First-principles data

[r2SCAN+rVV10] SiMe3(OMe) adsorbed on fluorinated monoclinic HfO2(-111), with 18.3 F per nm², molecularly adsorbed at 0.76 per nm² (remark: the surface is metastable, as it has a lower form; a bond of the surface opens): deformation energy of the surface = 1.30 eV, deformation energy of the adsorbate = 0.43 eV, interaction energy of the deformed adsorbate and surface = -2.93 eV, nonlocal dispersion term of the adsorption energy = -0.36 eV
[transition-state theory on HSE06-D3(BJ)//r2SCAN+rVV10] amorphous SiO2 surface with 4.1 F atoms per nm², reaction F* + BuSH → SBu* + HF (BuSH = butanethiol), 10 Pa gas pressure, 1.45 nm² cell (remark: r2SCAN+rVV10 missed its lab check on sticking probabilities; one patch of a glass that a learned potential made; the slab has a lower form; with estimated vibrations): Arrhenius activation energy of the reaction from the adsorbed state (250 °C) = 1.76 eV, log10 of the rate constant of the reaction from the adsorbed state in s⁻¹ (250 °C) = -4.5, log10 of the reverse rate constant in s⁻¹ (250 °C) = 3.6, log10 of the reaction probability per collision (250 °C) = -15.7
[scalar-relativistic r2SCAN] isolated system of one neutral phosphorus atom and one neutral iridium atom, sign convention: + for a positive Ir end, state: lowest found: dipole moment (1.2 Å apart) = -1.80 D, dipole moment (1.3 Å apart) = -1.07 D, dipole moment (1.4 Å apart) = -0.66 D, dipole moment (1.5 Å apart) = -0.42 D, dipole moment (1.6 Å apart) = -0.27 D, dipole moment (1.8 Å apart) = -0.07 D
[transition-state theory on rev-vdW-DF2//r2SCAN+rVV10] clean molybdenum (110) surface, reaction Hf(NMe2)4 → C8H23HfN4* + H* (by C-H scission; Hf(NMe2)4 = tetrakis(dimethylamido)hafnium) at a full inhibitor layer of 3-hexyne (bound by hexyne → C6H9* + ½ H2; 3.3 per nm²), less one molecule per cell,, 10 Pa gas pressure, 1.54 nm² cell (remark: not checked against measurements; assumes that the H is carried off; with estimated vibrations): log10 of the net rate per site in s⁻¹, ignoring competing reactions (150 °C) = -4.5, log10 of the net rate per site in s⁻¹, ignoring competing reactions (250 °C) = -4.9, log10 of the net rate per site in s⁻¹, ignoring competing reactions (350 °C) = -5.1
[transition-state theory on r2SCAN+rVV10] isolated Cu adatom on 2 ML of pseudomorphic Al on Ru(0001) (remark: not checked against measurements; the adatom is metastable, as it's lower once it enters or rearranges the surface; the added element's arrangement is assumed; the prefactor is assumed, and may be tenfold off; only a scale, as the barrier is under 3 kT): rate per path of exchange with a surface atom (25 °C) = 2.7e+12 s⁻¹, rate per path of exchange with a surface atom (100 °C) = 2.7e+12 s⁻¹, rate per path of exchange with a surface atom (250 °C) = 2.7e+12 s⁻¹, rate per path of exchange with a surface atom (400 °C) = 2.7e+12 s⁻¹
[r2SCAN-D4//PBE0-D3(BJ)] gas-phase reaction InH2(nPr) → InH3 + propene (remark: not checked against measurements): reaction enthalpy at 298 K = 92.1 kJ/mol
[HSE06 on r2SCAN geometries] a-InGaZnO4 (cooling rate 3 K/ps), Zn atom (bonded to 5 O; 1.96 Å from the defect) at an O vacancy (charge +2; the missing O was bonded to 2 In, 1 Ga and 1 Zn; nearest metals Zn at 2.0 Å, In at 2.4 Å, Ga at 2.6 Å, In at 2.8 Å and Zn at 3.2 Å) (remark: such values missed their lab check; a learned potential made the glass): quadrupole coupling C_Q of ⁶⁷Zn = 24.9 MHz
[HISS] diamond cubic Si, substitutional Te (Te_Si), total magnetic moment 1 μB for q = +1 and 0 μB for q = 0 (remark: such values missed their lab check): relaxation energy (charge +1, from the geometry of charge 0) = 0.01 eV, Huang Rhys factor (charge +1, from the geometry of charge 0) = 0.38, effective phonon energy (charge +1, along the +1/0 configuration coordinate) = 38 meV, relaxation energy (charge 0, from the geometry of charge +1) = 0.01 eV, Huang Rhys factor (charge 0, from the geometry of charge +1) = 0.37, effective phonon energy (charge 0, along the +1/0 configuration coordinate) = 36 meV
[r2SCAN+rVV10] (01-12) InF3 surface, reaction In* + 3 F* + 2 SiH4(g) → In vacancy + InH2F(g) + 2 SiH3F(g) at a top In atom (originally bonded to 6 F), in-plane supercell area: 1.17 nm2 (remark: this method missed its lab check on which materials etch): overall reaction energy per atom removed = 3.34 eV
[optB86b-vdW on r2SCAN geometries] Nb2N in P-31m, #162, Co dissolved, chemical potentials bounded by the elemental phases or spontaneous vacancy formation, competing compounds not considered (remark: not checked against measurements; this route is in doubt): equilibrium activation energy of diffusion as an interstitial, from its most stable site (Nb-rich) = 2.10 eV, equilibrium activation energy of diffusion as an interstitial, from its most stable site (N-rich) = 3.67 eV
[ωB97M-V//ωB97X-D3(BJ)] gaseous GeCl3(NSi2H6), name: trichloro(disilylamino)germane: Cl 3p share of the extra electron's orbital in the relaxed anion = 45 %, Ge 4s share of the extra electron's orbital in the relaxed anion = 28 %, Ge 4p share of the extra electron's orbital in the relaxed anion = 18 %, root-mean-square radius of the extra electron's orbital in the relaxed anion = 2.2 Å
[r²SCAN] cubic Sc2O3, Cu interstitial defect (Cu_i) (remark: the spin is unsure; a lower state may be missing; the guest may have taken a host atom's site): unpaired electrons (charge -1) = 0.0
[r²SCAN] O vacancy near the interface between monoclinic HfO2(001) and amorphous SiO2, HfO2 on top, 2.2 Å into the amorphous SiO2 from interface 1, total charge 0, reaction: among the atoms of Si-Si + HF, a step that breaks Hf-F, O-Si, Si-F, Si-O and Si-H and forms Si-H and Si-F (remark: one path at one site in one model; a more direct path may be much lower; not checked against measurements): energy of the transition state relative to the neutral site alone and HF in the gas = -1.42 eV
[HSE06 (relaxed in HSE06)] nitrogen-on-oxygen substitutional defect in amorphous indium-gallium-zinc oxide (In:Ga:Zn molar ratio of 3:2:1), O site originally coordinated by two Ga at 1.85 and 1.88 Å and one In at 2.20 Å (remark: a learned potential made the glass; not checked against measurements, and a related check on crystals missed; the RPA puts such levels lower in energy; one site in one model): transition level below conduction band (+1/-1) = 0.66 eV
[r2SCAN-D4//ωB97X-D3(BJ)] gaseous Te(SiMe3)2, name: bis(trimethylsilyl)tellurium (remark: not checked against measurements): vertical ionization energy = 7.55 eV, adiabatic ionization energy = 7.24 eV
[ωB97X-D3(BJ)] gaseous AsHF⁺, singlet, cation of: fluorohydridoarsenic: Hirshfeld charge on the As atom = 0.98 e, Hirshfeld charge on the H atom = 0.07 e, Hirshfeld charge on the F atom = -0.05 e
[RPBE//rev-vdW-DF2] HfNCl adsorbed on Hf/N-terminated HfN(100) (remark: the same calculation in rev-vdW-DF2 missed its lab check): formation energy (against Hf(s), HCl(g), NH3(g) and H2(g)) = -1.75 eV
[rev-vdW-DF2//r2SCAN+rVV10] initially bare Cu(110), after adsorbing 8.4 N per nm², reaction NH3(g) → N(surface) + 3/2 H2(g), 0.72 nm² cell (remark: r2SCAN+rVV10 missed its lab check; a rebuilt layer, which a real surface needn't reach): mean reaction energy (from zero up to this coverage) = 1.44 eV
[ωB97M-V//ωB97X-D3(BJ)] gaseous Zr(NH2), name: amidozirconium (remark: not checked against measurements; not a one-electron transition, so may not be a spectrum's first strong band): anion vertical detachment energy = 0.50 eV
[r2SCAN+rVV10] substitutional Cl on the O site in freestanding BiOCl monolayer (remark: the same atoms are lower as another defect; not checked against measurements): formation energy when neutral (from Cl2 gas and O2 gas) = 3.76 eV
[RPBE ΔSCF on r2SCAN+rVV10 geometries] adsorbate-free Al(111), C atom (in C6H18HfN3; bonded to 3 H and N; one of 6 alike) of the adsorbed product of the step Hf(NMe2)4 → Hf(NMe2)3* + NMe2*, coverage 0.91 × 10¹⁴ cm⁻² (remark: not checked against measurements; the product may have lower forms; the hole is probably overscreened in this small cell; a charge-transfer final state, so the main line may lie higher): core-level C 1s binding-energy shift (relative to C bonded to 3 H and N in gaseous Hf(NMe2)4, after adding the adsorbate-free surface's work function) = -0.72 eV
[PBEsol + dilute-defect thermodynamics with r2SCAN vibrations] W5Si3 in I4/mcm, #140, W-on-Si antisite (W_Si), Wyckoff position of multiplicity 8, site symmetry m.2m (remark: not checked against measurements): log10 of the equilibrium concentration per lattice site at 400 °C (stoichiometric crystal) = -5.7, log10 of the equilibrium concentration per lattice site at 400 °C (0.2 at.% excess Si) = -11.6, log10 of the equilibrium concentration per lattice site at 400 °C (0.2 at.% excess W) = -2.7
[HSE06-D3(BJ) on r2SCAN+rVV10 geometries] stack of MoS2, WS2 and WS2 (bottom to top) in AbA CaC BcB stacking, stacking written from the bottom layer up, anion sites capitalized, lattice mismatch fully accommodated by strain (remark: not checked against measurements): electrostatic potential step (vacuum above minus below) = 122.2 mV, out-of-plane 2D polarization (positive upward) = 1.082 pC/m
[LDA] polar orthorhombic (Pca21) ZrO2 with Ca on 3.12% of the cation sites and compensating vacancies on 1.56% of the O sites, (001) film at -3% biaxial strain, one quasi-random Zr31CaO63 cell, lowest unconstrained path found for polarization reversal in 32 formula units (remark: not checked against measurements; the path passes a structure below both polar states): switching barrier = 24.5 meV per formula unit
[B2GP-PLYP-D3(BJ)//ωB97X-D3(BJ)] gaseous Mo(dmae)⁻, quintet, rearranged, anion of: (2-dimethylaminoethoxo)molybdenum (remark: a ground state's spin is unsure): electronic energy of the septet relative to the quintet = 0.12 eV
[HSE06] YNiSn in Pnma, #62, r2SCAN-optimized geometry with lattice parameters b < a < c: ballistic conductance per area (across the (111) plane) = 0.472 ×10¹⁵ S/m²
[RPBE] bcc W(110) / 4 atomic planes of W2N (fcc metal with ordered N in half of its octahedral holes)(001) / bcc W(110) junction, layers given from bottom to top, coincidence supercell of 8:3:8 surface cells, strain ≤ 3%, close-packed directions rotated by 8° then 8° from one crystal to the next (remark: the same calculation in r2SCAN missed its lab check; an idealized interface; a layer is distorted or partly rebuilt; a lower structure may exist): work of adhesion (between the W2N and the upper W) = 4.34 J/m²
[CCSD(T)//PBE0-D3(BJ)] gas-phase reaction SiI(OMe)3 → Si(OMe)3 + I: bond dissociation enthalpy at 298 K = 349.6 kJ/mol
[r²SCAN] B-Nb2O5 in C2/c, Ge on Nb's site: distance from the Ge atom to its nearest neighbour, O (charge +1) = 1.79 Å, displacement of the Ge atom from the lattice site (charge +1) = 0.18 Å, distance from the Ge atom to its nearest neighbour, O (charge 0) = 1.85 Å, displacement of the Ge atom from the lattice site (charge 0) = 0.21 Å, distance from the Ge atom to its nearest neighbour, O (charge -1) = 1.84 Å, displacement of the Ge atom from the lattice site (charge -1) = 0.17 Å
[ωB97M-V//ωB97X-D3(BJ)] gaseous Hf(SiH3)Cl3, name: trichloro(silyl)hafnium: Hf 5d share of the extra electron's orbital in the relaxed anion = 68 %, Hf 6s share of the extra electron's orbital in the relaxed anion = 8 %, Cl 3p share of the extra electron's orbital in the relaxed anion = 8 %, share of the extra electron's orbital in the relaxed anion that lies outside the free atoms' occupied shells = 11 %, root-mean-square radius of the extra electron's orbital in the relaxed anion = 1.8 Å
[ωB97M(2)//PBE0-D3(BJ)] gas-phase reaction Ta(NEt)(OiPr)3 → Ta(NEt)H(OiPr)2 + Me2CO (remark: not checked against measurements): reaction enthalpy at 298 K = 198.8 kJ/mol
[HSE06//r2SCAN+rVV10] (111)-oriented bixbyite In2O3 with 6.8 oxygen atoms per nm² of its clean surface exchanged for chlorine at 2 Cl per O, in-plane supercell area: 1.78 nm2 (remark: a rebuilt layer, which a real surface needn't reach): highest occupied level of the slab's upper half (relative to vacuum) = -8.66 eV, lowest unoccupied level of the slab's upper half (relative to vacuum) = -4.70 eV